DFT results

compound, symmetry, case, functional, density of states within about 0.4 eV of the Fermi level [states/eV per atom], energy relative to the unstrained cell [meV/atom], "mean in-plane stress, positive in tension [GPa]"
HfCo6Ge4Si2, P-6m2, +1% (11-20) biaxial strain, GGA-PBEsol, 0.692, 3.350, 4.352